DFT results

At the PET-OMAD-S (machine-learned potential) level, Zn2Sn2HgTe5 [P1] shows a min. optical phonon freq. at Γ (imag. as negative) of 30.94 cm^-1.

At the N12 level, In5GaAs3Sb3 [Pmm2, no. 25] (+3.6% uniaxial deformation along [100], cell otherwise fixed) shows an elastic strain energy of 9.734 meV atom⁻¹ and a stress along the uniaxial loading direction (positive for tension) of 2.775 GPa.

At the MACE-MPA-0 (machine-learned potential) level, Co4HfSc3 [Pmmm, no. 47] (biaxial ε∥ = +1.5%, (001) plane) shows an elastic strain energy of 4.519 meV atom⁻¹ and an average in-plane normal stress (+ tensile, − compressive) of 3.072 GPa.

According to HSE12, tetragonal molybdenum dioxide (remark: doubtful: the cells may differ in a second way, such as a distortion that only some of them made, so their differences needn't come from the stated change) has a highest spin magnetic moment among all atomic sites of 1.871 μ_B.

According to r2SCAN+rVV10, MnMg2Cl6 [C2/m, no. 12] (FM spin arrangement) has a highest spin magnetic moment among all atomic sites of 4.521 μ_B.

At the DFT (PBEsol) level, IrFeYSi2 [I-4m2, no. 119] (biaxial ε∥ = +2%, (001) plane) shows a cell volume per atom of 15.8 Å3/atom.

At the DFT (r2SCAN) level, Pb5SnSe3TeS2 [Cm, no. 8] (remark: doubtful: it includes the strain energy of another functional's geometry) shows a formation enthalpy of -0.57 eV/atom.

At the DFT (PBEsol) level, Hg3PbTe4 [P-43m, no. 215] (remark: without LO-TO splitting) shows a top zone-centre optical mode of 121 cm^-1.

According to PET-MAD-S 1.6 (machine-learned potential), ZnCu2SiS2Te2 [C2, no. 5] has a cell volume per atom of 21.9 Å3/atom.

At the r2SCAN+rVV10 level, Fe2Ca3O4Cl2 [I4/mmm, no. 139] shows a cell volume per atom of 14.2 Å3/atom.

At the HISS level, Nb2VCr2N5 [P1, no. 1] (Cm-ordered) shows a calculated bandgap energy of 0.00 eV.

According to hybrid DFT (HSE06), Sn2Al2O7 [C2/c, no. 15] has a calculated Eg (direct) of 3.944 eV.

At the GW (G₀W₀@PBE) level, KBiHfTiO6 [F-43m] shows a calculated bandgap energy of 1.77 eV.

According to PET-OMat-S (machine-learned potential), Ga3Zn3Ag2 [R32, no. 155] has a min. optical phonon freq. at Γ (imag. as negative) of 52.29 cm^-1.

At the DFT (PBEsol) level, RbNa5As2 [Immm] (+1% biaxial strain in the (010) plane, other dimensions held) shows a calculated bandgap energy of 0.00 eV.

According to HSE06+D3(BJ), C20H16Cl4Cu4N4 [P-1, no. 2] has a formation enthalpy of -0.11 eV/atom.